| Crystal | Symmetry | System | Theory | Remark | Result |
|---|---|---|---|---|---|
| TiAu₄ | I4/m, tetragonal | +2.4% (110) biaxial strain, out-of-plane dimension fixed | r2SCAN+D3(BJ)-ATM | doubtful: the average over energy may be far from the value at the Fermi level itself, and can even change the other way | electronic DOS in a window of about ±0.2 eV centered on the Fermi energy 0.661 states/eV per atom |
| W₄Rh | I4/m, tetragonal | - | HSE06 hybrid DFT | - | electronic DOS in a window of about ±0.2 eV centered on the Fermi energy 0.824 states/eV per atom |
| Sc2GeTe | R3m | - | r2SCAN meta-GGA | - | electronic DOS in a window of about ±0.2 eV centered on the Fermi energy 0.181 states/eV per atom; Fermi velocity averaged over the Fermi surface 3.954 10⁵ m/s; intraband plasma frequency ω_p (isotropic average) 1.833 eV; intraband plasma energy for polarisation parallel to the basal plane 1.581 eV; c-axis Drude plasma frequency 2.252 eV; (ρλ)_avg over directions 69.46 10⁻¹⁶ Ω m² |
| Ir₂CoGa | P4/mmm, tetragonal | - | optB86b-vdW | not the ground state | electronic DOS in a window of about ±0.2 eV centered on the Fermi energy 1.353 states/eV per atom; Fermi velocity averaged over the Fermi surface 2.272 10⁵ m/s; spin polarization near E_F -38.81 %; maximum local spin moment 1.054 Bohr magnetons |